DFT results

[HSE06 + spin-orbit coupling] Sc2Se2S in C2/m, holes: thermopower S with 1e+18 carriers/cm³ at 600 K = 542 uV/K, thermopower S with 1e+19 carriers/cm³ at 600 K = 346 uV/K, thermopower S with 1e+20 carriers/cm³ at 600 K = 166 uV/K, thermopower S with 1e+21 carriers/cm³ at 600 K = 61 uV/K
[r2SCAN + spin-orbit coupling] CsK2Sb in Fm-3m, electrons: thermopower S with 1e+18 carriers/cm³ at 600 K = -567 uV/K, thermopower S with 1e+19 carriers/cm³ at 600 K = -370 uV/K, thermopower S with 1e+20 carriers/cm³ at 600 K = -184 uV/K, thermopower S with 1e+21 carriers/cm³ at 600 K = -59 uV/K
[r2SCAN + spin-orbit coupling] BaAs2P in C2/m, electrons (remark: The undoped crystal's own electrons and holes change the coefficient by 10 μV/K or more up to 10¹⁸ per cm³ at 600 K and up to 10¹⁹ at 900 K, and the second set's often at heavier doping and lower temperature too. Those values hang on the gap, and on giving electrons and holes the same relaxation time. r2SCAN usually makes a gap too narrow. HSE06 gives these bands a gap of 0.91 eV): thermopower S with 1e+18 carriers/cm³ at 600 K = -508 uV/K, thermopower S with 1e+19 carriers/cm³ at 600 K = -328 uV/K, thermopower S with 1e+20 carriers/cm³ at 600 K = -146 uV/K, thermopower S with 1e+21 carriers/cm³ at 600 K = -66 uV/K
[HSE06 + spin-orbit coupling] luzonite-type InGa3P4, mobile electrons: thermopower S with 1e+18 carriers/cm³ at 600 K = -446 uV/K, thermopower S with 1e+19 carriers/cm³ at 600 K = -279 uV/K, thermopower S with 1e+20 carriers/cm³ at 600 K = -198 uV/K, thermopower S with 1e+21 carriers/cm³ at 600 K = -98 uV/K
[HSE06 + spin-orbit coupling] HfZr3O8 in I-42m, mobile electrons: thermopower S with 1e+18 carriers/cm³ at 600 K = -588 uV/K, thermopower S with 1e+19 carriers/cm³ at 600 K = -391 uV/K, thermopower S with 1e+20 carriers/cm³ at 600 K = -206 uV/K, thermopower S with 1e+21 carriers/cm³ at 600 K = -108 uV/K
[HSE06 + spin-orbit coupling] AsTeS2 in P1, holes: thermopower S with 1e+18 carriers/cm³ at 600 K = 669 uV/K, thermopower S with 1e+19 carriers/cm³ at 600 K = 471 uV/K, thermopower S with 1e+20 carriers/cm³ at 600 K = 274 uV/K, thermopower S with 1e+21 carriers/cm³ at 600 K = 83 uV/K
[r2SCAN + spin-orbit coupling] BaReH9 (barium rhenium hydride) in P6_3/mmc, holes: thermopower S with 1e+18 carriers/cm³ at 600 K = 580 uV/K, thermopower S with 1e+19 carriers/cm³ at 600 K = 384 uV/K, thermopower S with 1e+20 carriers/cm³ at 600 K = 208 uV/K, thermopower S with 1e+21 carriers/cm³ at 600 K = 99 uV/K
[r2SCAN + spin-orbit coupling] YMgGa in P-62m, holes (remark: The undoped crystal's own electrons and holes change the coefficient by 10 μV/K or more up to 10²⁰ per cm³ at 300 K, up to 10²¹ at 600 K and up to 10²¹ at 900 K, and the second set's often at heavier doping and lower temperature too. Those values, of which some even have their sign reversed, hang on the overlap, and on giving electrons and holes the same relaxation time. r2SCAN can close a real gap. HSE06 gives these bands no gap): thermopower S with 1e+18 carriers/cm³ at 600 K = -30 uV/K, thermopower S with 1e+19 carriers/cm³ at 600 K = -29 uV/K, thermopower S with 1e+20 carriers/cm³ at 600 K = -24 uV/K, thermopower S with 1e+21 carriers/cm³ at 600 K = 45 uV/K
[r2SCAN + spin-orbit coupling] AgAuF6 in R-3, holes (remark: The undoped crystal's own electrons and holes change the coefficient by 10 μV/K or more up to 10¹⁸ per cm³ at 600 K and up to 10¹⁹ at 900 K, and the second set's often at heavier doping and lower temperature too. Those values hang on the gap, and on giving electrons and holes the same relaxation time. r2SCAN usually makes a gap too narrow. HSE06 gives these bands a gap of 1.39 eV): thermopower S with 1e+18 carriers/cm³ at 600 K = 678 uV/K, thermopower S with 1e+19 carriers/cm³ at 600 K = 586 uV/K, thermopower S with 1e+20 carriers/cm³ at 600 K = 389 uV/K, thermopower S with 1e+21 carriers/cm³ at 600 K = 192 uV/K
[r2SCAN + spin-orbit coupling] SnSi2O6 in C2/c, holes: thermopower S with 1e+18 carriers/cm³ at 600 K = 812 uV/K, thermopower S with 1e+19 carriers/cm³ at 600 K = 614 uV/K, thermopower S with 1e+20 carriers/cm³ at 600 K = 415 uV/K, thermopower S with 1e+21 carriers/cm³ at 600 K = 218 uV/K
[r2SCAN + spin-orbit coupling] Sr2Nb2O7 (strontium pyroniobate) in Cmcm, mobile electrons: thermopower S with 1e+18 carriers/cm³ at 600 K = -573 uV/K, thermopower S with 1e+19 carriers/cm³ at 600 K = -376 uV/K, thermopower S with 1e+20 carriers/cm³ at 600 K = -190 uV/K, thermopower S with 1e+21 carriers/cm³ at 600 K = -80 uV/K
[HSE06 + spin-orbit coupling] Cu2GaAlS4 in I-42m, mobile electrons: thermopower S with 1e+18 carriers/cm³ at 600 K = -408 uV/K, thermopower S with 1e+19 carriers/cm³ at 600 K = -218 uV/K, thermopower S with 1e+20 carriers/cm³ at 600 K = -90 uV/K
[r2SCAN + spin-orbit coupling] SrHgO2 in R-3m, electrons: thermopower S with 1e+18 carriers/cm³ at 600 K = -578 uV/K, thermopower S with 1e+19 carriers/cm³ at 600 K = -383 uV/K, thermopower S with 1e+20 carriers/cm³ at 600 K = -215 uV/K, thermopower S with 1e+21 carriers/cm³ at 600 K = -122 uV/K
[r2SCAN + spin-orbit coupling] C8H4K2O4 (K2TP) in P2_1/c, holes (remark: The holes are so heavy that they may hop rather than move in bands, which the calculation assumes): thermopower S with 1e+18 carriers/cm³ at 600 K = 794 uV/K, thermopower S with 1e+19 carriers/cm³ at 600 K = 596 uV/K, thermopower S with 1e+20 carriers/cm³ at 600 K = 398 uV/K, thermopower S with 1e+21 carriers/cm³ at 600 K = 200 uV/K
[HSE06 + spin-orbit coupling] ZnSnAs2 (zinc tin diarsenide) in R3m, holes: thermopower S with 1e+18 carriers/cm³ at 600 K = -28 uV/K, thermopower S with 1e+19 carriers/cm³ at 600 K = 121 uV/K, thermopower S with 1e+20 carriers/cm³ at 600 K = 146 uV/K, thermopower S with 1e+21 carriers/cm³ at 600 K = 50 uV/K
[HSE06 + spin-orbit coupling] HgZnS2 in Cm, holes: thermopower S with 1e+18 carriers/cm³ at 600 K = 608 uV/K, thermopower S with 1e+19 carriers/cm³ at 600 K = 412 uV/K, thermopower S with 1e+20 carriers/cm³ at 600 K = 232 uV/K, thermopower S with 1e+21 carriers/cm³ at 600 K = 105 uV/K
[r2SCAN + spin-orbit coupling] C10H12O14Y2 in P-1, holes (remark: The holes are so heavy that they may hop rather than move in bands, which the calculation assumes): thermopower S with 1e+18 carriers/cm³ at 600 K = 725 uV/K, thermopower S with 1e+19 carriers/cm³ at 600 K = 527 uV/K, thermopower S with 1e+20 carriers/cm³ at 600 K = 328 uV/K, thermopower S with 1e+21 carriers/cm³ at 600 K = 125 uV/K
[r2SCAN + spin-orbit coupling] YRh3C in Pm-3m, holes (remark: The undoped crystal's own electrons and holes change the coefficient by 10 μV/K or more up to 10²⁰ per cm³ at 300 K, up to 10²¹ at 600 K and up to 10²¹ at 900 K, and the second set's often at heavier doping and lower temperature too. Those values, of which some even have their sign reversed, hang on the overlap, and on giving electrons and holes the same relaxation time. r2SCAN can close a real gap. HSE06 gives these bands no gap): thermopower S with 1e+18 carriers/cm³ at 600 K = -12 uV/K, thermopower S with 1e+19 carriers/cm³ at 600 K = -11 uV/K, thermopower S with 1e+20 carriers/cm³ at 600 K = -9 uV/K, thermopower S with 1e+21 carriers/cm³ at 600 K = 31 uV/K
[r2SCAN + spin-orbit coupling] alpha-uranium tetrafluoride oxide, mobile electrons (remark: The electrons are so heavy that they may hop rather than move in bands, which the calculation assumes): thermopower S with 1e+18 carriers/cm³ at 600 K = -856 uV/K, thermopower S with 1e+19 carriers/cm³ at 600 K = -657 uV/K, thermopower S with 1e+20 carriers/cm³ at 600 K = -459 uV/K, thermopower S with 1e+21 carriers/cm³ at 600 K = -260 uV/K
[HSE06 + spin-orbit coupling] Sr2CdAs2 in Cmc2_1, holes: thermopower S with 1e+18 carriers/cm³ at 600 K = 540 uV/K, thermopower S with 1e+19 carriers/cm³ at 600 K = 346 uV/K, thermopower S with 1e+20 carriers/cm³ at 600 K = 178 uV/K, thermopower S with 1e+21 carriers/cm³ at 600 K = 70 uV/K
[HSE06 + spin-orbit coupling] BiTa2O6F in Imma, holes: thermopower S with 1e+18 carriers/cm³ at 600 K = 824 uV/K, thermopower S with 1e+19 carriers/cm³ at 600 K = 626 uV/K, thermopower S with 1e+20 carriers/cm³ at 600 K = 428 uV/K, thermopower S with 1e+21 carriers/cm³ at 600 K = 229 uV/K
[r2SCAN + spin-orbit coupling] Sr2CuZn2P3 in P63/mmc, holes (remark: The undoped crystal's own electrons and holes change the coefficient by 10 μV/K or more up to 10¹⁹ per cm³ at 600 K and up to 10²⁰ at 900 K, and the second set's often at heavier doping and lower temperature too. Those values hang on the gap, and on giving electrons and holes the same relaxation time. r2SCAN usually makes a gap too narrow. HSE06 gives these bands a gap of 0.81 eV): thermopower S with 1e+18 carriers/cm³ at 600 K = 117 uV/K, thermopower S with 1e+19 carriers/cm³ at 600 K = 316 uV/K, thermopower S with 1e+20 carriers/cm³ at 600 K = 171 uV/K, thermopower S with 1e+21 carriers/cm³ at 600 K = 27 uV/K
[r2SCAN + spin-orbit coupling] La2Mo2O9 (lanthanum dimolybdate) in P1, mobile electrons (remark: The electrons are so heavy that they may hop rather than move in bands, which the calculation assumes): thermopower S with 1e+18 carriers/cm³ at 600 K = -740 uV/K, thermopower S with 1e+19 carriers/cm³ at 600 K = -541 uV/K, thermopower S with 1e+20 carriers/cm³ at 600 K = -342 uV/K, thermopower S with 1e+21 carriers/cm³ at 600 K = -138 uV/K
[r2SCAN + spin-orbit coupling] Pb3Ga3Ge2SbO14 in P321, mobile electrons: thermopower S with 1e+18 carriers/cm³ at 600 K = -510 uV/K, thermopower S with 1e+19 carriers/cm³ at 600 K = -314 uV/K, thermopower S with 1e+20 carriers/cm³ at 600 K = -136 uV/K